DFT results

Crystal, Symmetry, Case, Theory, Result
hexagonal CoNi2InSb, P-6m2, "substitutional mercury impurity at the indium site, 1 out of 6", DFT-HSE06, DOS spin polarization near E_F -29.85 %; maximum atom-resolved spin moment 1.551 μ_B
hexagonal HfPdBi, P-62m, -, PET-OMat-S (machine-learned potential), E_f -0.19 eV atom⁻¹
Sr3CaHf4O12, Pm, "Lu substituting for Hf (site 2 of 2), 1 in 8", PET-OMat-S+D3(BJ) (machine-learned potential), ΔE_sub 1.73 eV
CsAu3S2, P-3m1, "P substituting for S, 1 in 12", SCAN+rVV10, net spin magnetic moment per cell 1 μ_B; maximum atom-resolved spin moment 0.249 μ_B
SrHI, -, 2D form, r2SCAN+rVV10, E_vac − E_VBM 6.80 eV
tetragonal CePdAl3 (100) surface, -, thickness t = 10.6 Å, MS-PBEl, vacuum work function 3.96 eV
hexagonal Ti2VC (11-20) surface, P6_3/mmc, thickness t = 7.3 Å, DFT-PBEsol, mean density of states in a window of roughly ±0.2 eV centred on E_F 0.827 states/eV per atom
monoclinic NbW3S7Se, Cm, -, rev-vdW-DF2, E_f -0.98 eV atom⁻¹
hexagonal ScMnGe (10-10) surface, P-62m, thickness t = 16.9 Å, DFT-r2SCAN, mean density of states in a window of roughly ±0.2 eV centred on E_F 0.614 states/eV per atom; DOS spin polarization near E_F -37.55 %; maximum atom-resolved spin moment 4.102 μ_B
BiSb2GaTe6, Cm, -, HSE03, computed energy gap 0.57 eV
VCo3, Pm-3m, "W substituting for V, 1 in 8", DFT-HSE06, ΔE_sub 0.82 eV
triclinic MgZn5SeTe5, P1, "substitutional gallium impurity at the zinc site (site 1 of 5), 1 out of 10", DFT (LDA), computed width of the largest electronic gap close to E_F 0.681 eV; computed energy separation between the highest filled and lowest empty states 0.000 eV